Computed values

clean (111) surface of copper, Cl atom (bonded to 3 Cu of the surface; one of 2 alike) of reacted GaCl3 (split into ClGa (on Cu) and 2 × Cl (on Cu)), surface coverage 1.14 nm⁻² by r2SCAN ΔSCF on r2SCAN+rVV10 geometries (remark: its lab check passed, but had no case like this; other products may be lower) → Cl 2p3/2 binding energy (referenced to the Fermi level, calibrated to one measured line) 198.27 eV
Ir(111)-(2×2)-O (θ = 1/4, fcc sites), Cl atom (bonded to Ti, and to Ir of the surface; one of 2 alike) of intact adsorbed TiCl4, surface coverage 0.98 nm⁻² by r2SCAN ΔSCF on r2SCAN+rVV10 geometries (remark: its lab check passed, but had no case like this) → Cl 2p3/2 binding energy (referenced to the Fermi level, calibrated to one measured line) 198.07 eV
Si-terminated bare CoSi2(111) surface (outermost trilayer Si-Co-Si), Cl atom (bonded to Al, and to Si of the surface) of intact adsorbed AlMe2Cl, surface coverage 0.91 nm⁻² by r2SCAN ΔSCF on r2SCAN+rVV10 geometries (remark: its lab check passed, but had no case like this; at best metastable, as a reacted form is lower) → Cl 2p3/2 binding energy (referenced to the Fermi level, calibrated to one measured line) 198.86 eV
OH-terminated amorphous Al2O3 (7.2 OH nm⁻²), Cl atom (bonded to Mo; accepting 2 H bonds from O; one of 4 alike) of intact adsorbed MoOCl4, surface coverage 0.90 nm⁻² by r2SCAN ΔSCF on r2SCAN+rVV10 geometries (remark: its lab check passed, but had no case like this; one small patch, and a learned potential made the glass; the surface is metastable, as it has a lower form; less sure, as electrons probably drifted into a level that the hole pulls down) → binding energy Eb of the chlorine 2p3/2 level with respect to the vacuum level of the surface without adsorbates (calibrated to one measured line) 204.18 eV
bare NiSi (010) substrate (Pnma axes, b < a, c), Cl atom (bonded to Hf, and to Si of the surface) of intact adsorbed HfCl4, surface coverage 0.89 nm⁻² by r2SCAN ΔSCF on r2SCAN+rVV10 geometries (remark: its lab check passed, but had no case like this; the thin slab distorts; the surface is metastable, as it has a lower form) → Cl 2p3/2 binding energy (referenced to the Fermi level, calibrated to one measured line) 199.46 eV
SiO2 (amorphous, Si-CH3 coverage 4.1 nm⁻²), Cl atom (bonded to Si of the surface) of reacted Cl2 (split into CH3Cl (with CH3 from the slab, with no bond to the surface) and Cl (on Si)), surface coverage 0.69 nm⁻² by PBEsol ΔSCF on r2SCAN+rVV10 geometries (remark: its lab check passed, but had no case like this; one small patch, and a learned potential made the glass; other products may be lower) → binding energy Eb of the chlorine 2p3/2 level with respect to the vacuum level of the surface without adsorbates (calibrated to one measured line) 205.38 eV
clean RuAl(110), Cl atom (in Cl4Mo; bonded to Mo, and to Ru of the surface; one of 2 alike) of reacted MoCl5 (split into Cl4Mo (on Al and Ru) and Cl (on Al and Ru)), surface coverage 1.00 nm⁻² by r2SCAN ΔSCF on r2SCAN+rVV10 geometries (remark: its lab check passed, but had no case like this; other products may be lower) → Cl 2p3/2 binding energy (referenced to the Fermi level, calibrated to one measured line) 198.51 eV
clean Si(100)-p(2×2) with buckled dimers, Cl atom (in AlCl2; bonded to Al; one of 2 alike) of reacted AlMeCl2 (split into AlCl2 (on Si) and CH3 (on Si)), surface coverage 0.85 nm⁻² by r2SCAN ΔSCF on r2SCAN+rVV10 geometries (remark: its lab check passed, but had no case like this; other products may be lower) → binding energy Eb of the chlorine 2p3/2 level with respect to the vacuum level of the surface without adsorbates (calibrated to one measured line) 204.58 eV
aminated monoclinic HfO2(001), with 3.8 bridging NH2 and 3.8 bridging OH per nm², Cl atom (in ClMoO2; bonded to Mo; accepting an H bond from N) of the adsorbed product of the step N-H* + MoO2Cl2 → N-MoO2Cl* + HCl, coverage 0.95 per nm² by r2SCAN ΔSCF on r2SCAN+rVV10 geometries (remark: its lab check passed, but had no case like this; the surface is metastable, as it has a lower form; the product may have lower forms) → binding energy Eb of the chlorine 2p3/2 level with respect to the vacuum level of the surface without adsorbates (calibrated to one measured line) 202.95 eV
bare TiO2 anatase (101) surface, Cl atom (bonded to Ti of the surface) of the adsorbed product of the step MoO2Cl2 → MoO2Cl* + Cl*, surface coverage 0.86 nm⁻² by r2SCAN ΔSCF on r2SCAN+rVV10 geometries (remark: its lab check passed, but had no case like this; the product may have lower forms) → binding energy Eb of the chlorine 2p3/2 level with respect to the vacuum level of the surface without adsorbates (calibrated to one measured line) 203.15 eV
bare Ru(0001), Cl atom (in Cl2Ti; bonded to Ti, and to Ru of the surface; one of 2 alike) of the adsorbed product of the step TiCl3* → TiCl2* + Cl* (earlier: TiCl4 dissociates at its bond to Cl), coverage 0.99 per nm² by RPBE ΔSCF on r2SCAN+rVV10 geometries (remark: its lab check passed, but had no case like this; the product may have lower forms) → Cl 2p3/2 binding energy (referenced to the Fermi level, calibrated to one measured line) 198.69 eV
half-monolayer (2×1) phase of O in triply coordinated sites on Mo(110), Cl atom (bonded to 3 Mo of the surface) of adsorbed atomic Cl, surface coverage 0.89 nm⁻² by RPBE ΔSCF on r2SCAN+rVV10 geometries → Cl 2p3/2 binding energy (referenced to the Fermi level, calibrated to one measured line) 198.95 eV